Crystal & Symmetry & Case & Functional & Remark & Result & experiment \\
\hline
Sb$_2$AsPO$_8$ & C2 & - & DFT-r2SCAN & - & calculated E$_g$ (direct) 4.004 eV & - \\
K4ZnP2 & R-3m & -0.5% biaxial strain in the (0001) plane & revPBE & - & elastic strain energy 0.205 meV per atom; mean in-plane stress (negative in compression) -0.203 GPa & - \\
WGeSi & I4mm & external pressure of 3 GPa & PET-OMat-S (machine-learned potential) & - & cell volume per atom 14 A^3/atom & - \\
ordered Ga$_{0.5}$Sc$_{0.5}$N & P$\bar{4}$m2 & using the GaAlN$_2$ cell parameters & DFT (LDA) & - & calculated E$_g$ (direct) 3.212 eV & - \\
Al$_3$P$_2$As & Pmm2 & - & DFT-PBE & - & electron effective mass m* 0.31 m₀ & - \\
rock-salt LiCl & Fm-3m & +1.6% biaxial strain in the (110) plane & DFT-PBEsol & - & static k value 13 & unstrained LiCl (Fm-3m): static permittivity 11.1 \\
GaSbSTe$_2$ & - & two-dimensional (2D) nanosheet & SevenNet-l3i5+D3(BJ) (machine-learned potential) & without LO-TO splitting & ω$_{max}$(Γ) 264 cm^-1 & - \\
ordered WS$_{1.5}$Se$_{0.5}$ & P3m1 & - & GFN1-xTB (tight binding) & doubtful: it relaxed to a cell whose proportions differ from the given one's by over 8% & cell volume per atom 17 A^3/atom & - \\
Mn$_2$ZnS$_3$ & Immm & - & HSEsol & not the ground state & net spin moment 1.7 μB per atom & - \\
Pb$_2$Si$_4$CGe$_5$ & P3m1 & external pressure of 6 GPa & rVV10 & - & calculated band gap E$_g$ 0.0 eV & - \\
RuCoAl$_2$ & P4mm & - & DFT-PBE & - & calculated band gap E$_g$ 0.0 eV & - \\
ordered Si$_{0.5}$Ge$_{0.375}$Sn$_{0.125}$ & Pm & ε$_{biax}$ = +1% in the (001) plane & GFN1-xTB (tight binding) & - & elastic strain energy 2.092 meV per atom; mean in-plane stress (negative in compression) 1.379 GPa & - \\
CdSn$_2$ZnO$_4$ & P4mm & - & SevenNet-0+D3(BJ) (machine-learned potential) & without LO-TO splitting & ω$_{max}$(Γ) 467 cm^-1 & - \\
BaEu$_2$Zr$_2$Te$_7$ & Cccm & - & PBE+U & - & cell volume per atom 37 A^3/atom & - \\
CsGeIBr2 & P4/mmm & - & DFT-PBE & - & cell volume per atom 38 A^3/atom & - \\
GaAlO3 & R3m & - & MACE-MPA-0 (machine-learned potential) & - & E$_{form}$ -2.0 eV/atom & - \\